Calculated properties

* gallium sesquioxide (#167), corundum lattice, sheared along [2-1-10] on the (0001) plane, remaining stresses kept at zero: r2SCAN meta-GGA stiffness of the softest long-wavelength acoustic mode at a shear strain of 14% 27.2 GPa
* tungsten monocarbide (#187), WC-type, [0001] tension under a constant hydrostatic pressure of 4 GPa, other stress components relaxed, stress and strain relative to the hydrostatic state: r2SCAN meta-GGA (remark: past the first instability in r2SCAN) effective elastic modulus of the slowest sound wave at tensile strain ε = 15% 132.6 GPa, effective elastic modulus of the slowest sound wave at tensile strain ε = 22.5% 52.7 GPa